| formula | system | method | remark | result |
|---|---|---|---|---|
| elementary step Ru(CH<sub>3</sub>C(O)CHC(CH<sub>2</sub>)O)(acac)2* -> Ru(acac)2* + CH<sub>3</sub>C(O)CHC(CH<sub>2</sub>)O* over Ru(10-11) | acac: acetylacetonate | rev-vdW-DF2 | this method puts whole depositions too far uphill; close to its periodic image, so may depend on the cell's size | reaction energy for separately adsorbed reactants and products -0.72 eV |
| [RuO<sub>2</sub>(C<sub>4</sub>H<sub>4</sub>O<sub>6</sub>)(H<sub>2</sub>O)] in water | trigonal bipyramidal, triplet, ligand bound by 1 alcohol O and 1 carboxyl O, protonated at alcohol O and carboxyl O; ligand, in any protonation state: L-tartrate | ωB97M-V/SMD//B3LYP-D4 with no outer waters | - | intrinsic atomic orbital (IAO) charge of the Ru atom 1.77 e; IAO charge on the (2R,3R)-tartrate ligand -0.97 e; mean IAO charge per oxido ligand -0.51 e; net charge of the inner-sphere water molecule in the intrinsic atomic orbital basis 0.22 e; net atomic charge of the most positive H from IAO population analysis 0.455 e; spin population at the Ru center 0.87 |
| 4H-SiC | Be-on-Si substitution next to a Ge-on-Si substitution, 4H polytype, charge -1, spin 1/2, on the hexagonal site of Si and the hexagonal site of Si, about C1 symmetry, nucleus: Ge with 4 C at 1.94 to 1.98 Å, part of the defect, 4.84 Å from the atom with the most spin | HSE06 hybrid DFT | the isotropic part lacks core polarization | a<sub>iso</sub>(⁷³Ge) 2.65 MHz; ⁷³Ge dipolar hyperfine constant T (A∥ = a<sub>iso</sub> + 2T) -1.44 MHz |
| CHCCHCO(ads) → CHCCH(ads) + CO(ads) on mixed-terminated (Al/Ru) RuAl(110) | - | RPBE//rev-vdW-DF2 | - | E<sub>a</sub> from the adsorbed reactant 0.47 eV; TS energy vs. gas-phase reactant -2.42 eV |
| vacancy on the Ga site near the interface of SiO<sub>2</sub> and GaN (1-100) | distance from interface 2 into GaN = 3.4 Å, 4 bonds to N | HISS | one site in one model; the same calculation in HSE06 missed its lab check | effective electron correlation energy, U_eff, of the defect in charge state -1 0.48 eV; effective electron correlation energy, U_eff, of the defect in charge state -2 0.78 eV |
| pristine anatase TiO<sub>2</sub>(101) | N atom (bonded to N and O) of intact adsorbed N2O, surface coverage 0.86 nm⁻² | HSE06 ΔSCF on r2SCAN+rVV10 geometries | less sure, as electrons probably drifted into a level that the hole pulls down | N 1s core-level binding energy (CLBE, from the surface's pre-adsorption vacuum level, aligned to one measured peak) 411.78 eV |
| surface reaction CH<sub>3</sub>CH(CH<sub>2</sub>)NCHCH_ads → CH<sub>3</sub>C(CH<sub>2</sub>)NCHCH_ads + H_ads on NiSi(010) terminated by both Ni and Si atoms (axis convention b < a < c) | - | r2SCAN+rVV10//rev-vdW-DF2 | the same calculation in rev-vdW-DF2 missed its lab check | E<sub>a</sub> from the adsorbed reactant 0.93 eV |
| aqueous cleavage of the Si-O bond of Si(OH)2-O in the ring Si(OH)2O(SiH2O)3 (a cluster model of SiO2) by two HF | extra explicit H2O: 3, etchant: 1 mol/L, preassociated, mechanism: associative | ωB97M-V/C-PCM//B3LYP-D4 | this method missed its lab check | relative Gibbs energy of the pre-reactive complex (25 °C, separated reactants as zero) 36.3 kJ/mol; Gibbs free energy of the first transition state (Si-F bond formation) relative to the separated reactants at 25 °C 60.4 kJ/mol; Gibbs free energy at 25 °C of adduct intermediate Int1 referenced to the infinitely separated reactants 57.7 kJ/mol; relative Gibbs energy of the adduct INT2 (25 °C, separated reactants as zero) 22.6 kJ/mol; ΔG‡(TS3) relative to separated reactants (Si–O scission + 4 H transfers, 25 °C) 63.4 kJ/mol; free energy of the product complex with respect to the isolated reactants at 25 °C 12.1 kJ/mol |